First-principles data

At the DFT-LDA level, Al4Cu (001) in Immm (14.0 Å thick) (remark: doubtful: it includes the strain energy of another functional's geometry) shows a surface energy σ of 1.1 J/m^2.
At the MACE-MPA-0 (machine-learned potential) level, ordered Ga0.5Al0.5P (11-20) in P3m1 (7.8 Å thick) shows a surface energy σ of 0.7 J/m^2.
According to GGA-PBEsol, orthorhombic platinum silicide (010) (9.0 Å thick) has a surface energy σ of 1.7 J/m^2.
At the PET-MAD-S 1.6 (machine-learned potential) level, chalcopyrite magnesium silicon nitride (110) (4.9 Å thick) shows a surface energy σ of 2.2 J/m^2.
According to GGA-PBE, Sc3Y2N5 (010) in Immm (4.7 Å thick) (remark: doubtful: it includes the strain energy of another functional's geometry) has a surface energy σ of 0.9 J/m^2.
According to LDA (VWN), the (001) facet of gold (Au) (22.4 Å thick) (remark: doubtful: it includes the strain energy of another functional's geometry) has a surface energy σ of 1.4 J/m^2. Experiment gives Au (Fm-3m) a mean surface energy of 1.4 J/m² (solid-vapor).
At the r²SCAN level, beta-gallium nitride (110) (4.8 Å thick) (remark: doubtful: it includes the strain energy of another functional's geometry) shows a surface energy σ of 2.2 J/m^2.
At the GGA-PBE level, B1 scandium nitride (110) (14.2 Å thick) (remark: doubtful: it includes the strain energy of another functional's geometry) shows a surface energy σ of 2.7 J/m^2.
According to r²SCAN, Te11Se (001) in C2 (17.7 Å thick) (remark: doubtful: it includes the strain energy of another functional's geometry) has a surface energy σ of 0.5 J/m^2.
At the DFT-LDA level, CoTiSi (001) in Pnma (10.2 Å thick) shows a surface energy σ of 3.2 J/m^2.
At the PW91 level, the (0001) facet of quartz (silica) in P3221 (5.4 Å thick) (remark: doubtful: it includes the strain energy of another functional's geometry) shows a surface energy σ of 2.2 J/m^2. Experiment gives SiO2 (quartz, P3121) a mean surface energy of 0.78 J/m² (powder).
According to GGA-PBE, the (11-20) surface of MgZnSe2 in P3m1 (8.3 Å film) has a surface energy σ of 0.3 J/m^2.
According to GGA-PBEsol, GaIn2As3 (11-20) in P3m1 (4.2 Å thick) has a surface energy σ of 0.5 J/m^2.
According to PET-MAD-S 1.6 (machine-learned potential), 15R-zinc sulphide (11-20) in R3m (7.7 Å thick) has a surface energy σ of 0.5 J/m^2.
At the revPBE level, CdMg2O3 (010) in Immm (4.5 Å thick) (remark: doubtful: it includes the strain energy of another functional's geometry) shows a surface energy σ of 0.6 J/m^2.
According to GGA-PBE, chalcostibite copper antimony disulfide (010) (9.6 Å thick) has a surface energy σ of 0.2 J/m^2.